{"formula": "Ti2CN", "sg": "Pmmn", "case": "(001) surface, 6.0 Å film", "xc": "DFT-PBE", "density of states within about 0.2 eV of the Fermi energy [states/eV per atom]": 0.630}
{"formula": "Ba2N", "sg": "R-3m", "xc": "rev-vdW-DF2", "density of states within about 0.2 eV of the Fermi energy [states/eV per atom]": 0.637, "average Fermi velocity [10⁵ m/s]": 2.778}
{"formula": "(11-20) AuCuSnBi surface", "sg": "P3m1", "case": "slab thickness = 8.9 Å", "xc": "DFT-r2SCAN", "density of states within about 0.2 eV of the Fermi energy [states/eV per atom]": 0.417}
{"formula": "LaCu2", "sg": "P6/mmm", "xc": "DFT-PBE", "density of states within about 0.2 eV of the Fermi energy [states/eV per atom]": 0.613, "average Fermi velocity [10⁵ m/s]": 5.341}
{"formula": "(10-10) hexagonal NiSe surface", "case": "slab thickness = 6.3 Å", "xc": "DFT (LDA)", "density of states within about 0.2 eV of the Fermi energy [states/eV per atom]": 0.694}
{"formula": "(100) CoNiSi2 surface", "sg": "P2_1", "case": "slab thickness = 4.4 Å", "xc": "DFT-r2SCAN", "density of states within about 0.2 eV of the Fermi energy [states/eV per atom]": 0.543}
{"formula": "CdI2-type FeI2", "case": "freestanding sheet, 1 layer thick", "xc": "DFT (LDA)", "density of states within about 0.2 eV of the Fermi energy [states/eV per atom]": 1.262, "electron spin polarization in an energy window around EF [%]": -97.78, "maximum local spin moment [μB]": 3.247}
{"formula": "(100) PdNiGeSi surface", "sg": "Pmn2_1", "case": "slab thickness = 8.4 Å", "xc": "DFT-PBE", "density of states within about 0.2 eV of the Fermi energy [states/eV per atom]": 0.455}
{"formula": "(100) Fe3PtNi2 surface", "sg": "Cmmm", "case": "slab thickness = 3.7 Å", "xc": "DFT-PBE", "density of states within about 0.2 eV of the Fermi energy [states/eV per atom]": 1.040, "electron spin polarization in an energy window around EF [%]": -53.44, "maximum local spin moment [μB]": 2.989}
{"formula": "(11-20) PtNiCuAl2 surface", "sg": "P3m1", "case": "slab thickness = 4.1 Å", "xc": "DFT-PBEsol", "density of states within about 0.2 eV of the Fermi energy [states/eV per atom]": 0.490}
{"formula": "NbW4", "sg": "I4/mmm", "xc": "DFT-r2SCAN", "density of states within about 0.2 eV of the Fermi energy [states/eV per atom]": 0.317}
{"formula": "Ir5CoAl6", "sg": "Cmmm", "case": "(010) surface, 19.1 Å film", "xc": "DFT-PBE", "density of states within about 0.2 eV of the Fermi energy [states/eV per atom]": 0.274, "electron spin polarization in an energy window around EF [%]": 4.57, "maximum local spin moment [μB]": 0.454}
{"formula": "(100) NiCu6 surface", "sg": "C2/m", "case": "slab thickness = 4.2 Å", "xc": "DFT (LDA)", "remark": "doubtful: the k-mesh, or the interpolation on it, may be too coarse", "density of states within about 0.2 eV of the Fermi energy [states/eV per atom]": 0.497}
{"formula": "CeIr2P2", "sg": "P4/nmm", "xc": "DFT (LDA)", "density of states within about 0.2 eV of the Fermi energy [states/eV per atom]": 0.608}
{"formula": "(010) FeB-type YNi surface", "case": "slab thickness = 4.1 Å", "xc": "DFT-PBEsol", "remark": "doubtful", "density of states within about 0.2 eV of the Fermi energy [states/eV per atom]": 0.492}
{"formula": "HfZrNbTe6", "sg": "Cm", "xc": "PBE+D3(BJ)", "density of states within about 0.2 eV of the Fermi energy [states/eV per atom]": 0.533}